DFT results

When Sr4Pd2Ag5 in P2/m, monoclinic is calculated with r2SCAN, the occupation n_4d per Pd atom is 9.7, the Pd 4d-band center vs. EF (occupied states) is -2.58 eV, the occupation n_4d per Ag atom is 9.9 and the Ag 4d-band center vs. EF (occupied states) is -4.86 eV.